DFT results

r2SCAN gives an O atom (neighbours Zn at 1.98 Å (which has 4 O), Zn at 2.11 Å (3 O), In at 2.13 Å (6 O), In at 2.16 Å (5 O); 2.82 Å from the defect) at an O vacancy (charge 0; the missing O was bonded to 2 In and 1 Zn; nearest metals Zn at 1.7 Å, In at 1.8 Å, In at 2.3 Å, Ga at 3.2 Å and Ga at 3.2 Å) in amorphous InGaZnO4 quenched at 270 K/ps (remark: such values missed their lab check; a learned potential made the glass) a nuclear quadrupole coupling constant C_Q of ¹⁷O of 3.11 MHz and an EFG asymmetry parameter η of 0.71.